ScNb2O [P4/nmm, no. 129] / r²SCAN / ρ 6.92 g/cm^3 / formation energy with respect to competing phases 127 meV per atom / cohesive energy 6.41 eV/atom / Fermi-level density of states 0.85 per eV per atom
Cs2SnTe3 [P-1, no. 2], temperature: 300 / Boltzmann equation in PET-MAD, on a structure that the potential relaxed and DFT didn't / relative coherence contribution to the lattice thermal conductivity at 300 K (BTE, machine-learned potential) 32.80 % / Γ_4ph/Γ_total of heat-carrying modes (300 K, BTE, ML potential) 15.5 % / Λ_50 at 300 K (phonon BTE, MLIP) 4.9 nm / lattice thermal conductivity κ_a at 300 K (Boltzmann transport, ML potential) 0.33 W m⁻¹ K⁻¹ / lattice thermal conductivity κ_b at 300 K from BTE calculations with an ML potential 0.24 W m⁻¹ K⁻¹ / c-axis κ_lat at 300 K from Boltzmann transport with a machine-learned force field 0.26 W m⁻¹ K⁻¹